Computed values

| Formula | Symmetry | System | Functional | Result |
|---|---|---|---|---|
| WSiC₂ | P3m1 | - | PBE | N(E) within ~0.4 eV of EF 0.361 states/eV per atom |
| ZrTiTaN3 | P-3m1 | P-3m1 order with 0% unlike pairs | PBEsol | N(E) within ~0.4 eV of EF 0.395 states/eV per atom; ΔE vs. P3m1 order 16.99 meV per atom |